First-principles data

When valence-band holes in zircon-type VScO4 is calculated with HSE06 with spin–orbit coupling, the S at carrier concentration 1e+18 cm⁻³ and T = 600 K is 764 μV K⁻¹, the S at carrier concentration 1e+19 cm⁻³ and T = 600 K is 566 μV K⁻¹, the S at carrier concentration 1e+20 cm⁻³ and T = 600 K is 369 μV K⁻¹ and the S at carrier concentration 1e+21 cm⁻³ and T = 600 K is 185 μV K⁻¹.